Ga2BAs2Sb (Imm2) by r²SCAN-L => E_f -0.14 eV atom⁻¹
Mg3PtZn2 (#123), with the lattice vectors of Mg3PtAu2 by r²SCAN+SOC => D(E) averaged from about 0.2 eV below to about 0.2 eV above EF 0.268 states/eV per atom
HfPdSn (#63) by LDA (remark: doubtful: it includes the strain energy of another functional's geometry) => E_f -0.63 eV atom⁻¹
MgCdSn2O6 (#146) by HSE06 => calculated energy band gap 3.18 eV
CuGaI4 (#82) by PBEsol (remark: without LO-TO splitting) => top zone-centre optical mode 210 cm^-1
CsKH4N2 (#6) by PBEsol => unit-cell parameter a 5.141 Å, unit-cell edge length b 4.057 Å, c-axis length 6.333 Å, D_calc 2.641 g/cc, nearest-neighbor distance averaged over all atoms 1.490 Å, ∠(a, c) of the conventional cell 103.7 deg
Zr6Si2P (#189), with the lattice vectors of Zr6Al2P by LDA => calculated energy band gap 0.00 eV
TlInCl3 (#146), +0.75% biaxial strain parallel to (0001) by PBEsol => lowest ω_opt(Γ) (< 0 if imaginary) 31.42 cm^-1, average electronic part of the relative permittivity 4.267, isotropically averaged refractive index n(λ → ∞) 2.066